Relaxed structures from a DFT study of interstitial O near the interface of Al2O3 on GaN(0001)

They can include metastable forms and reference structures, such as a clean host or a free molecule. Learned potentials proposed many of the starting structures, and made any amorphous part.

A periodic cell (Al52Ga75H4N75O80, charge -2), relaxed in HSE06:
286
Lattice="11.4785 0 0 -0.4415 11.47 0 -0.3313 -0.3754 23.6772" pbc="T T T"
N 5.568 3.249 0.006
N 8.732 2.459 0.137
N 10.95 4.781 0.092
N 7.85 5.495 0.055
N 0.774 10.092 0.051
N 6.522 0.178 0.245
N 0.32 1.679 0.21
N 2.504 3.969 0.157
N 4.761 6.276 0.21
N 6.951 8.556 0.161
N 3.891 9.367 0.182
N 1.678 7.06 0.27
N 10.03 7.829 0.311
N 9.123 10.887 0.297
Ga 5.138 1.489 0.676
Ga 2.141 2.174 0.732
Ga 7.34 3.74 0.674
Ga 2.531 10.623 0.735
Ga 10.472 3.019 0.761
Ga 4.291 4.485 0.759
Ga 1.208 5.238 0.798
Ga 9.576 5.991 0.783
Ga 6.55 6.752 0.778
Ga 3.479 7.573 0.816
Ga 0.334 8.355 0.826
Ga 5.651 9.828 0.818
Ga 10.94 11.332 0.795
Ga 8.283 0.736 0.859
Ga 8.669 9.079 0.888
N 5.174 1.45 2.677
N 2.102 2.198 2.704
N 10.498 2.98 2.725
N 7.387 3.735 2.686
N 4.299 4.499 2.735
N 9.61 6.016 2.749
N 6.529 6.796 2.748
N 2.533 10.628 2.713
N 10.941 11.38 2.746
N 8.278 0.699 2.79
N 1.217 5.271 2.752
N 3.431 7.572 2.764
N 0.348 8.337 2.771
N 8.715 9.096 2.816
N 5.64 9.862 2.765
Ga 5.631 3.225 3.336
Ga 6.497 0.192 3.368
Ga 3.425 0.938 3.352
Ga 0.342 1.702 3.365
Ga 8.721 2.495 3.366
Ga 2.539 3.983 3.361
Ga 10.937 4.756 3.389
Ga 7.838 5.506 3.357
Ga 4.758 6.282 3.359
Ga 1.667 7.051 3.392
Ga 10.053 7.805 3.381
Ga 6.948 8.576 3.405
Ga 3.86 9.364 3.37
Ga 0.788 10.119 3.399
Ga 9.171 10.889 3.398
N 6.514 0.192 5.321
N 3.42 0.948 5.314
N 0.344 1.705 5.325
N 8.739 2.482 5.326
N 5.639 3.236 5.303
N 2.536 3.996 5.325
N 10.942 4.76 5.345
N 7.849 5.527 5.312
N 4.757 6.302 5.319
N 1.663 7.054 5.345
N 10.062 7.816 5.336
N 6.963 8.599 5.35
N 3.863 9.369 5.326
N 0.782 10.118 5.348
N 9.184 10.892 5.348
Ga 7.406 3.75 5.95
Ga 4.309 4.513 5.932
Ga 11.39 -0.07 5.995
Ga 8.287 0.694 5.956
Ga 5.183 1.459 5.953
Ga 2.102 2.218 5.981
Ga 10.506 2.975 5.982
Ga 1.224 5.273 5.992
Ga 9.61 6.034 5.965
Ga 6.53 6.804 5.951
Ga 3.431 7.58 5.956
Ga 0.343 8.332 5.986
Ga 8.745 9.1 5.969
Ga 5.631 9.879 5.958
Ga 2.543 10.641 5.979
N 8.296 0.687 7.906
N 5.175 1.466 7.898
N 2.099 2.231 7.942
N 10.521 2.97 7.938
N 7.419 3.757 7.896
N 4.309 4.53 7.878
N 9.611 6.036 7.911
N 6.548 6.826 7.894
N 3.432 7.593 7.905
N 0.35 8.331 7.938
N 8.769 9.105 7.916
N 5.633 9.892 7.902
N 2.538 10.652 7.926
N -0.069 -0.07 7.95
N 1.22 5.281 7.96
Ga 6.517 0.213 8.543
Ga 8.741 2.47 8.54
Ga 5.639 3.255 8.497
Ga 4.776 6.319 8.496
Ga 6.983 8.63 8.513
Ga 3.866 9.384 8.549
Ga 3.417 0.959 8.594
Ga 0.355 1.699 8.637
Ga 2.566 4.008 8.572
Ga 10.91 4.767 8.585
Ga 7.851 5.542 8.565
Ga 1.681 7.075 8.584
Ga 10.068 7.801 8.585
Ga 0.796 10.103 8.611
Ga 9.197 10.895 8.567
N 5.643 3.278 10.412
N 4.802 6.344 10.414
N 7.001 8.686 10.439
N 6.502 0.253 10.479
N 3.391 0.973 10.546
N 8.747 2.474 10.471
N 2.596 4.029 10.539
N 10.882 4.765 10.538
N 7.83 5.547 10.521
N 10.075 7.766 10.528
N 3.858 9.408 10.488
N 9.226 10.905 10.506
N 0.36 1.685 10.629
N 1.711 7.069 10.553
N 0.813 10.056 10.564
Ga 5.173 1.532 11.134
Ga 7.398 3.737 11.06
Ga 4.395 4.578 11.076
Ga 1.212 5.276 11.067
Ga 6.539 6.889 11.083
Ga 3.505 7.611 11.095
Ga 8.788 9.126 11.092
Ga 5.646 9.934 11.064
Ga 8.29 0.689 11.157
Ga 10.475 2.966 11.159
Ga 0.343 8.272 11.248
Ga 2.542 10.655 11.218
Ga -0.06 -0.147 11.257
Ga 2.127 2.272 11.257
Ga 9.555 6.03 11.299
H 8.325 0.628 12.693
O 6.682 7.419 12.83
O 4.914 1.881 12.897
O 7.326 3.383 12.877
O 4.816 4.76 12.908
O 0.913 5.203 12.86
O 3.968 7.514 12.869
O 9.125 9.001 12.911
O 5.377 9.99 12.883
O -0.227 10.85 13.045
O 1.825 2.605 13.099
O 10.367 3.045 13.076
O 9.076 6.113 13.146
O 0.224 7.991 13.119
O 2.585 10.904 13.1
Al 5.606 3.266 13.739
Al 8.237 7.691 13.695
Al 0.439 3.739 13.837
Al 5.368 8.369 13.824
Al 8.713 2.911 13.895
Al 4.094 6.067 13.903
Al 4.197 10.856 13.928
Al 10.658 9.347 13.996
Al 0.788 6.562 14.111
Al 1.576 -0.168 14.306
O 2.505 6.05 14.635
O 8.614 1.327 14.734
Al 2.728 2.507 14.65
O -0.307 5.15 14.885
O 6.993 8.631 14.871
O 5.469 0.466 15.031
O 4.147 3.527 14.972
Al 9.353 5.705 14.978
O 5.18 6.866 15.007
O 4.254 9.394 14.975
O 0.324 0.918 15.098
O 9.51 7.569 15.111
O 6.638 2.966 15.245
O 8.948 3.993 15.216
O 0.687 9.835 15.186
O 9.454 10.245 15.18
O 2.939 0.842 15.262
Al 10.093 0.503 15.359
O 1.268 3.224 15.462
Al 6.984 1.156 15.594
O 0.686 7.305 15.739
O 7.551 5.911 15.813
Al 7.996 9.628 15.952
Al 6.524 7.324 16.155
Al 2.266 6.472 16.341
Al 7.473 4.182 16.363
Al 4.449 0.843 16.519
O 7.265 11.089 16.541
Al 0.921 8.871 16.639
Al 0.54 1.912 16.66
Al 4.445 3.944 16.678
Al -0.082 4.893 16.661
Al 4.049 9.12 16.675
O 10.267 1.281 16.905
O 2.618 8.138 16.934
O 9.879 5.796 16.991
Al 9.608 7.56 17.014
O 3.498 5.344 17.143
O 7.982 8.293 17.123
O 6.127 1.399 17.209
O 3.82 2.396 17.309
O 5.974 4.425 17.44
O 5.337 8.051 17.365
O 10.76 8.841 17.428
O 1.211 5.601 17.512
O 3.949 10.738 17.451
O -0.223 3.388 17.571
O 8.54 3.803 17.816
Al 7.149 0.346 18.077
O 1.457 1.368 18.097
Al 9.606 2.434 18.056
O 1.521 9.83 18.471
Al 9.082 5.321 18.742
O 8.468 1.179 18.794
Al 2.617 5.404 18.775
Al 3.37 2.37 19.027
O 9.691 7.13 19.023
Al 4.994 7.621 19.065
Al 10.3 9.339 19.072
Al 1.52 -0.046 19.162
Al 5.821 4.652 19.247
O 5.901 10.755 19.23
O 2.144 3.71 19.274
Al 4.07 10.646 19.346
O -0.653 11.03 19.319
Al 0.317 3.397 19.423
O 4.499 5.964 19.394
O 8.678 10.081 19.379
O 3.735 8.822 19.472
O 3.384 0.616 19.589
O 10.54 2.149 19.589
O 10.693 4.886 19.606
O 1.64 6.719 19.588
Al 1.902 8.495 19.648
Al 9.828 0.48 19.71
O 4.862 3.205 19.729
O 7.509 5.189 19.728
Al 7.094 9.621 19.835
Al -0.203 6.663 19.866
O 6.438 8.043 19.942
O 0.043 8.53 20.122
O 1.549 -0.259 21.141
O 0.552 3.541 21.338
O 3.962 10.642 21.332
O 9.273 0.605 21.442
O 6.703 2.075 21.434
O 5.777 4.789 21.54
O 2 8.706 21.482
O 3.378 2.277 21.566
Al 5.216 2.949 21.577
O 8.934 3.843 21.607
O 2.96 5.134 21.565
Al 7.579 5.123 21.641
O 10.773 6.329 21.603
O 7.206 9.724 21.617
Al 3.135 0.457 21.663
O 8.001 6.914 21.747
Al 10.607 4.504 21.83
O 4.799 7.636 21.773
O 9.993 9.266 21.809
Al 0.437 9.611 21.756
Al 8.33 2.126 21.92
Al 2.227 3.64 21.939
Al 6.594 8.043 21.884
Al 4.414 5.887 21.991
Al 3.638 9.009 21.983
Al 8.712 10.454 22.15
Al 9.608 7.527 22.157
H 6.222 -0.217 22.903
H -0.011 1.292 22.867
H 1.363 6.685 22.928
N 3.075 0.509 23.667

A periodic cell (Al104Ga150H8N150O159, charge -2), relaxed in HSE06:
571
Lattice="11.037 11.47 0 -11.92 11.47 0 -0.3313 -0.3754 23.6772" pbc="T T T"
N -3.622 5.498 0.045
N 0.338 21.549 0.037
N 2.509 3.962 0.143
N -0.524 4.779 0.078
N 0.792 10.1 0.054
N -3.178 13.933 0.142
N 8.291 13.922 0.117
N 2.082 15.482 0.075
N -0.968 16.252 0.136
N -4.063 16.963 0.055
N 0.323 1.672 0.2
N 4.761 6.272 0.207
N 6.951 8.549 0.159
N -4.515 8.562 0.153
N -7.576 9.364 0.183
N 3.893 9.366 0.18
N -5.388 11.649 0.241
N 6.088 11.64 0.239
N -0.107 13.163 0.205
N 4.306 17.74 0.18
N 1.682 7.057 0.263
N -1.436 7.834 0.3
N -2.334 10.902 0.295
N 9.133 10.876 0.283
N 1.238 18.535 0.263
N -1.889 19.296 0.308
Ga -8.943 10.622 0.732
Ga 2.543 10.629 0.74
Ga -6.777 12.956 0.673
Ga 4.713 12.956 0.672
Ga -9.778 13.641 0.725
Ga 1.718 13.671 0.699
Ga -4.579 15.211 0.681
Ga 6.911 15.208 0.669
Ga -1.006 3.016 0.75
Ga 4.292 4.48 0.755
Ga 1.212 5.234 0.791
Ga -1.891 5.994 0.776
Ga -4.919 6.754 0.769
Ga 3.48 7.571 0.817
Ga 0.346 8.357 0.824
Ga -5.815 9.831 0.821
Ga 5.654 9.823 0.82
Ga -0.516 11.339 0.803
Ga -1.443 14.48 0.785
Ga 3.867 15.942 0.751
Ga 0.783 16.714 0.801
Ga -2.352 17.467 0.808
Ga -5.372 18.218 0.781
Ga 3.037 19.047 0.819
Ga -0.111 19.824 0.835
Ga -0.975 22.797 0.789
Ga -2.792 9.087 0.88
Ga 8.666 9.077 0.89
Ga -3.63 12.206 0.861
Ga 7.85 12.199 0.851
N 2.102 2.191 2.695
N -0.982 2.974 2.715
N 4.299 4.492 2.728
N 1.218 5.264 2.744
N -1.866 6.013 2.74
N -4.949 6.791 2.731
N 6.529 6.79 2.749
N -8.946 10.621 2.705
N 2.54 10.628 2.712
N -0.527 11.381 2.746
N 10.942 11.371 2.739
N -6.745 12.914 2.67
N 4.742 12.917 2.669
N 1.67 13.68 2.676
N -1.419 14.448 2.734
N -4.533 15.202 2.685
N 6.952 15.201 2.677
N 3.863 15.966 2.718
N 0.785 16.738 2.746
N 3.433 7.568 2.763
N 0.353 8.334 2.766
N -2.757 9.095 2.805
N 8.715 9.092 2.816
N -5.835 9.858 2.761
N 5.643 9.857 2.764
N -3.638 12.166 2.787
N 7.841 12.163 2.782
N -2.311 17.486 2.761
N 2.993 19.036 2.758
N -0.094 19.802 2.773
Ga -8.496 12.403 3.348
Ga 2.99 12.411 3.341
Ga -6.291 14.689 3.335
Ga 5.198 14.69 3.332
Ga 0.341 1.695 3.36
Ga 2.538 3.975 3.357
Ga -0.542 4.749 3.383
Ga -3.636 5.501 3.351
Ga 4.757 6.275 3.359
Ga 1.668 7.043 3.388
Ga -1.421 7.801 3.376
Ga -4.524 8.572 3.398
Ga 6.948 8.571 3.41
Ga -7.615 9.361 3.368
Ga 3.865 9.359 3.372
Ga 0.795 10.113 3.396
Ga -2.302 10.886 3.393
Ga 9.172 10.885 3.401
Ga -5.42 11.659 3.366
Ga 6.061 11.657 3.367
Ga -0.087 13.172 3.359
Ga -3.199 13.961 3.369
Ga 8.283 13.957 3.367
Ga 2.107 15.452 3.361
Ga -0.978 16.226 3.389
Ga -4.085 16.971 3.366
Ga 4.321 17.748 3.356
Ga 1.229 18.519 3.393
Ga -1.868 19.275 3.391
Ga 0.347 21.585 3.4
N 0.341 1.692 5.322
N 2.533 3.983 5.321
N -0.541 4.747 5.34
N -3.631 5.518 5.307
N 4.755 6.289 5.318
N 1.661 7.042 5.34
N -1.418 7.807 5.33
N -4.513 8.589 5.34
N -7.616 9.361 5.321
N 3.866 9.359 5.326
N 0.785 10.108 5.341
N -2.294 10.883 5.339
N -5.406 11.654 5.316
N 6.074 11.654 5.32
N -8.503 12.407 5.309
N 2.983 12.411 5.303
N -0.092 13.17 5.317
N -3.182 13.947 5.323
N 8.295 13.94 5.33
N -6.283 14.695 5.299
N 5.201 14.699 5.297
N 2.1 15.461 5.322
N -0.976 16.227 5.342
N -4.074 16.989 5.319
N 4.318 17.765 5.312
N 1.223 18.517 5.343
N -1.86 19.281 5.344
N 0.338 21.579 5.347
N 6.961 8.591 5.356
N 9.18 10.884 5.353
Ga 4.305 4.499 5.929
Ga -4.945 6.797 5.947
Ga -5.845 9.868 5.95
Ga -3.63 12.155 5.947
Ga -6.741 12.919 5.948
Ga 4.745 12.922 5.95
Ga 3.877 15.976 5.928
Ga -0.092 -0.081 5.999
Ga 2.096 2.205 5.979
Ga -0.974 2.963 5.983
Ga -4.072 3.742 5.954
Ga 1.22 5.261 5.986
Ga -1.87 6.025 5.962
Ga 6.525 6.796 5.952
Ga -8.046 7.572 5.952
Ga 3.428 7.568 5.951
Ga 0.341 8.321 5.979
Ga -2.732 9.092 5.963
Ga 8.742 9.094 5.976
Ga 5.63 9.875 5.965
Ga -8.938 10.632 5.976
Ga 2.545 10.632 5.97
Ga -0.529 11.389 5.981
Ga 7.841 12.154 5.97
Ga 1.665 13.677 5.97
Ga -1.413 14.44 5.97
Ga -4.52 15.209 5.95
Ga 0.784 16.736 5.988
Ga -2.312 17.497 5.965
Ga -0.098 19.794 5.988
N 2.088 2.21 7.943
N -0.962 2.95 7.943
N -4.065 3.746 7.907
N 4.302 4.509 7.877
N -1.873 6.023 7.91
N -4.931 6.818 7.89
N 6.538 6.815 7.898
N -8.049 7.582 7.902
N 3.426 7.576 7.9
N 0.344 8.319 7.931
N -2.713 9.094 7.91
N 8.763 9.094 7.925
N -5.844 9.879 7.893
N 5.628 9.89 7.914
N -8.949 10.637 7.924
N 2.537 10.635 7.918
N -0.514 11.385 7.933
N -3.62 12.148 7.894
N 7.842 12.141 7.928
N -6.752 12.92 7.894
N 4.735 12.929 7.898
N 1.661 13.682 7.929
N -1.405 14.436 7.926
N -4.512 15.212 7.898
N 3.878 15.993 7.873
N -2.314 17.495 7.914
N -0.093 19.786 7.942
N -0.077 -0.09 7.957
N 1.211 5.265 7.954
N 0.778 16.739 7.958
Ga -2.742 2.457 8.546
Ga -6.7 6.314 8.493
Ga 4.764 6.297 8.488
Ga -4.495 8.619 8.513
Ga 6.974 8.62 8.514
Ga -7.613 9.376 8.537
Ga 3.86 9.364 8.543
Ga -5.399 11.671 8.523
Ga -3.183 13.929 8.53
Ga -6.291 14.704 8.501
Ga 5.194 14.711 8.511
Ga 2.136 15.462 8.539
Ga 0.347 1.674 8.648
Ga 2.555 3.989 8.563
Ga -0.577 4.751 8.58
Ga -3.632 5.536 8.568
Ga 1.672 7.06 8.572
Ga -1.415 7.79 8.581
Ga -10.688 10.088 8.617
Ga 0.791 10.09 8.598
Ga -2.283 10.883 8.558
Ga 9.192 10.883 8.583
Ga 6.059 11.68 8.578
Ga -8.509 12.412 8.589
Ga 2.983 12.408 8.577
Ga -0.095 13.155 8.601
Ga -1.013 16.227 8.575
Ga -4.078 16.997 8.556
Ga 1.242 18.534 8.579
Ga -1.854 19.261 8.582
N -6.678 6.345 10.414
N 4.784 6.309 10.41
N -4.477 8.676 10.442
N 6.986 8.671 10.442
N -6.291 14.714 10.427
N 5.188 14.734 10.439
N -2.741 2.457 10.481
N 2.579 4.001 10.53
N -0.611 4.743 10.536
N -3.66 5.542 10.53
N 1.696 7.048 10.54
N -1.413 7.755 10.527
N -7.619 9.403 10.474
N 3.85 9.375 10.483
N -2.253 10.896 10.498
N 9.215 10.886 10.529
N -5.403 11.714 10.452
N 6.019 11.732 10.538
N -8.535 12.421 10.546
N 2.956 12.408 10.53
N -3.174 13.936 10.463
N 2.172 15.467 10.499
N -1.036 16.229 10.546
N -4.101 16.997 10.516
N -1.847 19.225 10.531
N -10.672 10.022 10.577
N 0.805 10.041 10.553
N -0.099 13.141 10.581
N 1.272 18.509 10.564
N 0.346 1.639 10.652
Ga 1.199 5.255 11.049
Ga -5.829 9.936 11.046
Ga 0.788 16.697 11.007
Ga -4.084 3.729 11.051
Ga 4.374 4.546 11.069
Ga -4.946 6.89 11.104
Ga 6.516 6.866 11.055
Ga -7.969 7.615 11.085
Ga 3.486 7.579 11.084
Ga -2.691 9.121 11.094
Ga 8.772 9.106 11.089
Ga 5.625 9.917 11.073
Ga -6.745 12.956 11.114
Ga -1.446 14.418 11.136
Ga -4.532 15.184 11.056
Ga 3.949 16.054 11.072
Ga -1.007 2.941 11.16
Ga 0.336 8.257 11.237
Ga -8.941 10.631 11.219
Ga 2.537 10.622 11.202
Ga -0.503 11.316 11.24
Ga -3.627 12.148 11.153
Ga 7.834 12.146 11.173
Ga 4.672 13.025 11.205
Ga 1.675 13.699 11.163
Ga 2.112 2.244 11.252
Ga -1.929 6.02 11.296
Ga -11.987 11.265 11.308
Ga -2.381 17.494 11.272
Ga -0.099 19.71 11.25
H -3.58 12.104 12.693
H 7.873 12.087 12.709
O 0.904 5.188 12.843
O 6.619 7.36 12.813
O 0.657 16.481 12.835
O -4.822 7.449 12.855
O 3.924 7.451 12.866
O -7.526 7.58 12.873
O -2.351 9.023 12.922
O 5.337 9.932 12.891
O -6.097 10.078 12.855
O -6.957 13.15 12.929
O -4.599 14.799 12.868
O 6.858 14.835 12.872
O -7.144 16.126 12.918
O 4.387 16.332 12.9
O -2.835 20.407 12.907
O -0.222 10.883 13.039
O 4.224 13.573 12.964
O 1.391 13.889 12.998
O 1.835 2.59 13.093
O -1.111 3.021 13.081
O -2.409 6.129 13.146
O 0.221 7.991 13.111
O -8.92 10.863 13.097
O 2.596 10.875 13.078
O -1.516 14.49 13.072
O -2.864 17.589 13.133
O -0.211 19.298 13.142
O -0.675 22.137 13.09
Al -3.243 7.709 13.7
Al -6.325 14.632 13.741
Al -3.764 19.126 13.665
Al 0.448 3.722 13.825
Al 5.315 8.31 13.808
Al -6.123 8.484 13.815
Al 5.181 14.86 13.761
Al 0.107 15.019 13.779
Al -2.769 2.903 13.891
Al 4.071 5.998 13.89
Al -7.263 11.056 13.878
Al -3.188 14.38 13.888
Al 3.656 17.618 13.901
Al 0.422 17.841 13.93
Al -0.806 9.379 13.982
Al 4.167 10.782 13.961
Al 0.786 6.544 14.087
Al -1.346 20.644 14.068
Al -10.343 11.077 14.34
Al 1.158 11.327 14.279
Al 2.539 13.919 14.391
O 2.491 5.985 14.637
O 8.19 12.785 14.72
Al -9.224 13.869 14.654
O 2.037 17.702 14.707
O 6.968 8.595 14.841
O -3.256 12.818 14.765
O -0.297 5.122 14.878
O -4.48 8.674 14.876
O -7.18 9.528 14.936
O -0.7 16.749 14.859
Al -2.55 17.207 14.915
Al -2.121 5.715 14.975
O 5.149 6.813 14.997
O 4.232 9.338 14.996
O 5.068 11.919 14.957
O -7.776 14.868 14.983
O 3.723 15.165 14.986
O -6.367 6.935 15.074
O -1.981 7.58 15.124
O -6.381 11.981 15.09
O -0.035 12.417 15.128
O -2.291 19.089 15.094
O 0.383 0.731 15.156
O -2.557 4.01 15.193
O 0.713 9.848 15.156
O 9.412 10.207 15.179
O -1.975 10.307 15.211
O 2.6 12.294 15.19
O 6.2 14.433 15.23
O -5.243 14.452 15.234
O -2.93 15.502 15.177
O 0.241 21.018 15.236
Al 9.663 11.923 15.337
O -8.915 12.207 15.251
O 1.034 14.677 15.295
O 1.233 3.121 15.449
Al -1.746 12.046 15.39
Al 6.558 12.623 15.566
Al -4.873 12.656 15.632
O 0.692 7.294 15.706
O -4.35 17.422 15.704
O -3.958 5.929 15.8
Al 7.934 9.63 15.923
Al -3.438 9.656 15.948
Al 6.486 7.302 16.129
Al -4.936 7.37 16.148
Al -4.035 4.197 16.338
Al 2.254 6.446 16.332
Al -4.429 15.699 16.301
Al 2.076 18.026 16.444
O 7.234 11.084 16.524
Al -7.425 12.335 16.543
Al 4.037 12.304 16.474
Al 0.918 8.851 16.581
Al -7.349 9.224 16.619
O -4.166 11.111 16.573
Al 0.257 13.572 16.602
Al 0.529 1.844 16.662
Al -0.095 4.858 16.652
Al 4.025 9.1 16.7
Al -7.478 15.385 16.671
Al 3.889 15.451 16.726
Al -0.52 16.683 16.653
O -8.79 8.254 16.803
O -1.545 13.042 16.835
O 0.357 18.2 16.774
O -1.23 1.28 16.859
O 2.591 8.118 16.949
Al 0.51 20.362 16.873
O -1.61 5.773 16.955
Al -1.873 7.548 17.044
O -2.131 17.341 17
Al -2.349 19.103 17.002
O 3.484 5.309 17.134
O -3.486 8.319 17.126
O 7.94 8.287 17.085
O -5.738 12.922 17.247
O 5.685 12.869 17.174
O -8.091 13.848 17.349
O 3.387 13.853 17.264
O 5.321 8.025 17.355
O -6.12 8.109 17.359
O -0.7 8.84 17.406
O 3.95 10.739 17.43
O -5.932 15.932 17.394
O 5.458 15.955 17.4
O 2.763 16.714 17.395
O 1.195 5.579 17.499
O -7.471 10.774 17.491
O -0.267 15.173 17.49
O -1.198 20.355 17.453
O -0.228 3.358 17.568
O -2.973 3.787 17.795
O -3.365 15.327 17.774
Al -1.883 2.419 18.034
Al -2.398 13.93 18.047
Al -4.759 11.819 18.092
Al 6.694 11.814 18.06
O -10.495 12.756 18.087
O 1.106 12.947 18.114
O -9.956 9.768 18.459
O 1.534 9.866 18.484
Al -2.382 5.294 18.723
Al -2.864 16.851 18.725
Al 2.603 5.384 18.765
O -3.412 12.648 18.776
O 8.024 12.635 18.767
Al 2.84 13.798 18.942
O -1.788 7.079 18.978
Al -1.091 9.441 19.022
Al 4.991 7.612 19.064
Al -6.404 7.698 19.059
Al 1.134 11.472 19.147
Al -8.507 13.838 19.082
O -2.255 18.702 19.065
Al -1.688 20.729 19.142
O 5.881 10.77 19.225
O -0.607 11.141 19.228
Al -10.42 11.382 19.178
Al -6.091 16.135 19.214
Al 5.446 16.101 19.213
O 2.147 3.681 19.266
Al 4.061 10.639 19.336
O -5.534 10.764 19.262
Al 0.314 3.369 19.416
O -6.833 6.026 19.405
O 4.502 5.954 19.376
O 3.733 8.818 19.444
O -2.721 10.125 19.393
O 8.638 10.083 19.371
Al -7.369 10.654 19.375
Al -0.109 14.983 19.361
O 1.718 15.173 19.392
Al 2.489 16.815 19.378
O 1.203 18.112 19.439
O -1.104 22.426 19.372
O -7.732 8.815 19.464
O -1.358 13.732 19.483
O -1.215 16.452 19.465
O -0.94 2.115 19.567
O -0.782 4.86 19.599
O 1.633 6.719 19.567
Al 1.898 8.498 19.628
O -8.53 12.066 19.598
O 2.953 12.088 19.586
O -3.945 5.174 19.722
Al 9.379 11.921 19.692
Al -2.033 12.021 19.708
O -7.015 14.68 19.727
O 4.354 14.744 19.685
O -4.409 16.673 19.714
Al 1.492 19.912 19.666
Al -0.21 6.66 19.837
Al -4.303 9.655 19.847
O 6.431 8.049 19.938
O -4.974 8.086 19.945
Al 7.06 9.639 19.85
Al -0.663 18.145 19.866
O 0.034 8.546 20.086
O -0.344 19.956 20.124
O -10.332 11.15 21.128
O 1.105 11.233 21.138
O 0.556 3.52 21.327
O -7.496 10.625 21.334
O 3.953 10.634 21.323
O 0.093 15.113 21.312
O 2.6 16.637 21.313
O -2.576 12.124 21.433
O 8.823 12.063 21.426
O -5.186 13.554 21.423
O 6.268 13.554 21.369
O 2.967 5.125 21.545
O -9.444 8.628 21.485
O 1.996 8.706 21.465
O -8.529 13.744 21.529
O 5.354 16.245 21.542
O -6.134 16.266 21.547
O -2.537 3.837 21.598
Al -3.877 5.122 21.647
O -0.696 6.332 21.578
O 7.194 9.724 21.626
O -4.214 9.752 21.624
O 2.957 13.759 21.57
Al -6.676 14.429 21.584
Al 4.782 14.411 21.554
O -2.965 15.33 21.598
Al -4.342 16.599 21.647
O -1.157 17.782 21.593
O -3.455 6.918 21.738
Al -8.769 11.919 21.657
Al 2.702 11.931 21.671
O -3.925 18.383 21.741
Al -0.862 4.501 21.813
O -6.64 7.643 21.756
O 4.79 7.633 21.763
O -1.445 9.284 21.817
Al 0.455 9.624 21.766
Al 1.796 15.126 21.848
O -1.928 20.714 21.759
Al 0.017 21.045 21.759
Al 2.23 3.634 21.927
Al 6.585 8.042 21.887
Al -4.839 8.07 21.886
Al -3.571 13.615 21.938
Al 7.888 13.589 21.899
Al -1.319 15.984 21.928
Al 4.413 5.884 21.992
Al -7.816 9.001 21.997
Al 3.632 9.006 21.985
Al 4.04 17.372 21.997
Al -1.845 7.537 22.147
Al 8.714 10.445 22.137
Al -2.71 10.488 22.15
Al -2.323 18.987 22.159
H -0.013 1.289 22.857
H 1.367 6.684 22.921
H 5.79 11.236 22.897
H -5.683 11.252 22.899
H -0.46 12.766 22.864
H 0.905 18.19 22.922
N -8.839 11.975 23.651
N 2.645 11.987 23.66
N -6.676 14.34 23.671
N 4.812 14.339 23.666
